Within r²SCAN + spin-orbit coupling, La4Zr3O12 in P1 is found to have a hole-band spin splitting of 23 meV and an energy separation of the spin-split conduction bands of 0.00 meV. Within hybrid DFT (HSE06), C4H7O3N in Pc is found to have a calculated lowest direct bandgap of 6.84 eV and a calculated band gap with SOC of 6.70 eV.